At the HSE level, wurtzite cadmium selenide (+0.75% axial strain in the [112̄0] direction) shows a theoretical VBM–CBM gap of 1.55 eV. When unstrained CdSe (hexagonal, P63mc) is measured, the band gap is 1.7 eV.